DFT results

Task: estimate the HSE06 (relaxed in HSE06) result for substitutional F at the O site in amorphous InGaZnO4 (averaged over sites) (remark: a learned potential made the glass; not checked against measurements; some sites trap no further electrons; some of its traps are shallow in r2SCAN, and may ionise in a larger cell).
Answer: E_c − ε(1−/1+) -0.75 eV

Q: What does DD-PBE0 on HSE06 geometries give for Cu on Si's site in zinc-blende SiGe (F-43m) (an ordered alloy, charge 0, spin 1/2, about Cs symmetry, nucleus: Ge with 1 Cu at 2.33 Å and 3 Si at 2.38 to 2.41 Å, 3.85 Å from the atom with the most spin) (remark: not the lowest state that a search found; not HSE06's ground state; probably depends on the cell's size; a mean over unlike nuclei or directions; sensitive to the k-mesh; rough, as it's sensitive to the k-mesh; the isotropic part lacks core polarization)?
A: The isotropic ⁷³Ge hyperfine constant is -19.1 MHz and the ⁷³Ge anisotropic hf coupling A_aniso (A∥ = A_iso + 2A_aniso) is -3.62 MHz.

Q: What does LDA give for wurtzite AlN with Zn on 6.25% of the cation sites and compensating vacancies on 2.08% of the N sites (σ = 0, Al45Zn3N47 SQS (one configuration), lowest path found for P reversal of 48 f.u., no constraint on the path) (remark: not checked against measurements)?
A: The ferroelectric switching barrier is 84.6 meV per formula unit.

Q: What does ωB97M-V//ωB97X-D3(BJ) give for the gas-phase dissociative ionization e⁻ + SiHEt3 → SiHEt2 + C2H5⁺ + 2 e⁻ (remark: not checked against measurements)?
A: The 0 K thermochemical threshold energy is 11.77 eV.

Task: estimate the scalar-relativistic PBE0 result for an isolated pair of neutral Ni and Tl atoms (lowest electronic state found, head-on collision, by centre-of-mass energy) (remark: not checked against measurements; lacks spin-orbit coupling, which matters here).
Answer: r_min(E = 1 eV) 1.947 angstrom, r_min(E = 3 eV) 1.837 angstrom, r_min(E = 10 eV) 1.634 angstrom, r_min(E = 30 eV) 1.408 angstrom and r_min(E = 100 eV) 1.139 angstrom

Task: estimate the PBE0-D3(BJ)//ωB97X-D3(BJ) result for the gas-phase dissociative electron attachment e⁻ + Ta(NtBu)Cl3 → TaCl3⁻ + NtBu (remark: not checked against measurements; a ground state's spin is unsure).
Answer: 0 K thermochemical threshold energy 4.76 eV

Task: estimate the r2SCAN+rVV10 result for polar orthorhombic (Pca21) ZrO2 with Y on 12.5% of the cation sites and Mo on 6.25% of the cation sites (stress-free, one quasi-random Zr26Y4Mo2O64 cell).
Answer: density ρ 5.925 g/cc and effective polar phonon frequency 290 1/cm

Task: estimate the r2SCAN+rVV10 result for the ligand transfer F* + HCl → Cl* + HF, which hands Cl to a top Ga atom (originally bonded to 3 F and 2 O) on fluorinated β-phase Ga2O3(010) with 11.6 F per square nanometre (1.37 nm^2 surface supercell) (remark: this method missed its lab check on barriers; a higher saddle may lie on the way; the saddle covers only a later part of the step; the saddle covers only part of the step; the saddle may be that of another motion; the surface is metastable, as it has a lower form).
Answer: transition-state energy relative to the adsorbed products 0.80 eV

Task: estimate the transition-state theory on ωB97M-V//r2SCAN+rVV10 result for the reaction PH3(g) + H* → PH2* + H2(g) (exchange with a surface group; the two bonds swap partners) at a surface Si atom on H-covered Si(001)-2×1, strained by −3.0% in its plane (2.22 nm² cell) (remark: not checked against measurements).
Answer: log10 of the gas-surface reaction rate in s⁻¹ per free site at a reactant gas pressure of 1 Torr and 400 °C -14.5, log10 of the gas-surface reaction rate in s⁻¹ per free site at a reactant gas pressure of 1 Torr and 600 °C -10.4, log10 of the gas-surface reaction rate in s⁻¹ per free site at a reactant gas pressure of 1 Torr and 800 °C -7.9, log10 of the gas-surface reaction rate in s⁻¹ per free site at a reactant gas pressure of 1 Torr and 1000 °C -6.1 and log10 of the rate coefficient in s⁻¹ for crossing the barrier out of the adsorbed state at 400 °C -6.6

Task: estimate the RPBE result for bcc columbium (remark: not checked against measurements).
Answer: areal ballistic conductance for transport normal to the (001) plane 1.90 ×10¹⁵ S/m², areal ballistic conductance for transport normal to the (110) plane 1.85 ×10¹⁵ S/m², areal ballistic conductance for transport normal to the (111) plane 1.85 ×10¹⁵ S/m² and ballistic conductance per area, mean over all planes 1.87 ×10¹⁵ S/m²

Q: What does ωB97M-V//ωB97X-D3(BJ) give for the gas-phase dissociation tBuNH2⁺ → tBu⁺ + NH2 (parent molecule: tert-butylamine) (remark: not checked against measurements)?
A: The dissociation energy at 0 K is 1.68 eV.

Q: What does harmonic transition-state theory on optB88-vdW//rev-vdW-DF2 give for AlHCl(ads) → AlCl(ads) + H(ads) on the Rh(111) surface (remark: the same calculation in rev-vdW-DF2 missed its lab check on barriers; a bond is so stretched that an adsorbate may be little more than its pieces)?
A: The lg(k_fwd/s⁻¹) at 200 °C is 13.0, the lg(k_fwd/s⁻¹) at 300 °C is 13.1 and the lg(k_fwd/s⁻¹) at 400 °C is 13.1.

Task: estimate the PBEsol ΔSCF on r2SCAN+rVV10 geometries result for a surface Hf atom (bonded to 6 O, and to Cl of the adsorbate; 1.8 Å below the adsorbate-free surface's top heavy atom) beside the adsorbed product of the step O-HfCl3* + H2O → O-HfCl2(OH)* + HCl (earlier: HfCl4 binds at O-H and loses Cl as HCl) on (-111)-oriented monoclinic HfO2 after surface hydroxylation (2.3 × 10¹⁴ terminal and 2.3 × 10¹⁴ bridging OH groups/cm²) (coverage 0.76 × 10¹⁴ cm⁻²) (remark: its lab check passed, but had no case like this; the product may have lower forms; less sure for a transition metal in a compound).
Answer: Hf 4f7/2 core-level shift with respect to the substrate line 0.18 eV

Q: What does ωB97X-D3(BJ) give for gaseous CHFCl2⁺ (doublet, cation of: dichlorofluoromethane)?
A: The ZPE is 0.586 eV, the min. harmonic vib. freq. is 300 1/cm and the highest harmonic frequency ω_max is 3187 1/cm.

Q: What does LAK give for BaPt2Ga2 (No. 14) (r2SCAN-optimized geometry with lattice parameters b < c < a)?
A: The mean Fermi velocity v_F is 4.15 ×10⁵ m/s.

Q: What does r2SCAN on HSE06 geometries give for an oxygen vacancy defect (Vac_O) in hexagonal lanthanum sesquioxide (charge -2, spin 1, on the O site with 4 La at a mean 2.39 Å, about C3v symmetry)?
A: The total net spin on lanthanum atoms is 1.24 electrons and the total net spin on oxygen atoms is 0.76 electrons.